Q: What does DFT-r2SCAN give for C_O–Mg_Ga in β-Ga₂O₃ (C2/m) (in its lowest form at each charge) (remark: the pair may not be bound; the supercell may bias an open shell's anisotropy; not checked against measurements)?
A: The lowest eigenvalue of the elastic dipole tensor in charge state -2, with the Fermi level at the VBM (positive for lattice expansion) is 13.6 eV, the second-largest principal value of the elastic dipole tensor Pij at q = -2 with the Fermi level at the valence band edge (positive sign for expansion) is 14.5 eV and the largest principal value of the elastic dipole tensor in charge state -2 with the Fermi level at the VBM (positive for lattice expansion) is 16.5 eV.

Q: What does DFT-PBEsol give for an Inᵢ center in MgO (in the lowest form on its migration path) (remark: a rival form or path lies close; not checked against measurements)?
A: The lowest eigenvalue of the elastic dipole tensor in charge state +1, with the Fermi level at the VBM (positive for lattice expansion) is 35.6 eV, the second-largest principal value of the elastic dipole tensor Pij at q = +1 with the Fermi level at the valence band edge (positive sign for expansion) is 35.6 eV and the largest principal value of the elastic dipole tensor in charge state +1 with the Fermi level at the VBM (positive for lattice expansion) is 42.8 eV.

Task: estimate the DD-r2SCAN result for a Na_Al center in α-Al₂O₃ (in its lowest form at each charge) (remark: not checked against measurements).
Answer: lowest eigenvalue of the elastic dipole tensor in charge state -2, with the Fermi level at the VBM (positive for lattice expansion) 3.6 eV, second-largest principal value of the elastic dipole tensor Pij at q = -2 with the Fermi level at the valence band edge (positive sign for expansion) 23.5 eV and largest principal value of the elastic dipole tensor in charge state -2 with the Fermi level at the VBM (positive for lattice expansion) 23.5 eV

Task: estimate the DFT-PBEsol result for Rh on Ru's site in hcp Ru (P63/mmc) (remark: this method missed its lab check).
Answer: P_min, lowest principal value of the elastic dipole tensor Pij (P > 0 for expansion) 0.2 eV, intermediate eigenvalue of the elastic dipole tensor (positive for lattice expansion) 0.2 eV and P1 (elastic dipole principal values ordered P1 ≥ P2 ≥ P3, positive for dilatation of the crystal) 0.5 eV

Task: estimate the DFT-HSE06 result for N_As–Vac_As in GaAs (in its lowest form at each charge).
Answer: lowest eigenvalue of the elastic dipole tensor in charge state +3, with the Fermi level at the VBM (positive for lattice expansion) -4.6 eV, second-largest principal value of the elastic dipole tensor Pij at q = +3 with the Fermi level at the valence band edge (positive sign for expansion) -3.3 eV and largest principal value of the elastic dipole tensor in charge state +3 with the Fermi level at the VBM (positive for lattice expansion) 1.9 eV

Q: What does DFT-r2SCAN give for O_C–Oᵢ in 4H-SiC (P6₃mc) (in its lowest form at each charge) (remark: not checked against measurements)?
A: The lowest eigenvalue of the elastic dipole tensor in charge state 0 (positive for lattice expansion) is 6.8 eV, the P2 (q = 0), elastic dipole tensor eigenvalue with P1 ≤ P2 ≤ P3 (positive for expansion) is 10.1 eV and the elastic dipole tensor, max. principal value (q = 0, > 0 for expansion) is 25.5 eV.

Task: estimate the DFT-HSE06 result for Vac_O–Vac_Zn in ZnO (in its lowest form at each charge) (remark: not checked against measurements).
Answer: lowest eigenvalue of the elastic dipole tensor in charge state +1, with the Fermi level at the VBM (positive for lattice expansion) 9.0 eV, second-largest principal value of the elastic dipole tensor Pij at q = +1 with the Fermi level at the valence band edge (positive sign for expansion) 10.4 eV and largest principal value of the elastic dipole tensor in charge state +1 with the Fermi level at the VBM (positive for lattice expansion) 11.6 eV

Q: What does DFT-r2SCAN give for O_F–Vac_F in CaF₂ (Fm3̄m) (in the lowest form on its migration path) (remark: not checked against measurements)?
A: The lowest eigenvalue of the elastic dipole tensor in charge state 0 (positive for lattice expansion) is -0.2 eV, the P2 (q = 0), elastic dipole tensor eigenvalue with P1 ≤ P2 ≤ P3 (positive for expansion) is 1.0 eV and the elastic dipole tensor, max. principal value (q = 0, > 0 for expansion) is 1.2 eV.

Q: What does DFT-r2SCAN give for C on Si's site next to interstitial N in diamond cubic Si (Fd-3m) (in its lowest form at each charge)?
A: The lowest eigenvalue of the elastic dipole tensor in charge state 0 (positive for lattice expansion) is -23.4 eV, the P2 (q = 0), elastic dipole tensor eigenvalue with P1 ≤ P2 ≤ P3 (positive for expansion) is -11.9 eV and the elastic dipole tensor, max. principal value (q = 0, > 0 for expansion) is -1.3 eV.

Task: estimate the DFT-r2SCAN result for S on N's site in β-Si3N4 (P63/m) (in its lowest form at each charge) (remark: not checked against measurements).
Answer: lowest eigenvalue of the elastic dipole tensor in charge state -3, with the Fermi level at the VBM (positive for lattice expansion) -8.8 eV, second-largest principal value of the elastic dipole tensor Pij at q = -3 with the Fermi level at the valence band edge (positive sign for expansion) 0.8 eV and largest principal value of the elastic dipole tensor in charge state -3 with the Fermi level at the VBM (positive for lattice expansion) 24.0 eV

Task: estimate the DFT-PBEsol result for a Pᵢ center in hexagonal La₂O₃ (P3̄m1) (in the lowest form on its migration path) (remark: not checked against measurements).
Answer: lowest eigenvalue of the elastic dipole tensor in charge state -1, with the Fermi level at the VBM (positive for lattice expansion) 18.4 eV, second-largest principal value of the elastic dipole tensor Pij at q = -1 with the Fermi level at the valence band edge (positive sign for expansion) 24.2 eV and largest principal value of the elastic dipole tensor in charge state -1 with the Fermi level at the VBM (positive for lattice expansion) 24.2 eV

Task: estimate the DFT-r2SCAN result for Pb on Si's site in α-quartz SiO2 (P3221) (in its lowest form at each charge) (remark: the supercell may bias an open shell's anisotropy; not checked against measurements).
Answer: lowest eigenvalue of the elastic dipole tensor in charge state -1, with the Fermi level at the VBM (positive for lattice expansion) 0.9 eV, second-largest principal value of the elastic dipole tensor Pij at q = -1 with the Fermi level at the valence band edge (positive sign for expansion) 8.2 eV and largest principal value of the elastic dipole tensor in charge state -1 with the Fermi level at the VBM (positive for lattice expansion) 11.5 eV